Calculated properties

Formula  Space group  System  Theory  Result
orthorhombic CoWP (0 0 1)  Pnma  10.0 Å thick layer  DFT (PBEsol)  mean distance to the nearest neighbour 2.242 Å; distance between the film's outermost nuclei 8.756 Å; shortest distance between two atoms 2.148 Å
tetragonal InGa$_{2}$PSb$_{2}$ (1 0 0)  I-4m2  8.5 Å thick layer  DFT (PBEsol)  mean distance to the nearest neighbour 2.535 Å; distance between the film's outermost nuclei 7.090 Å; shortest distance between two atoms 2.334 Å
HfPtSe2Te2  Pm  sheet, 2 layers  PBE+D3(BJ)  mean distance to the nearest neighbour 2.614 Å; height between the outermost atoms 9.812 Å; mean spacing of the layers 6.201 Å
monoclinic TaNbO$_{5}$ (0 1 0)  P2$_{1}$/m  9.6 Å thick layer  DFT (PBEsol)  mean distance to the nearest neighbour 1.878 Å; distance between the film's outermost nuclei 8.586 Å; shortest distance between two atoms 1.782 Å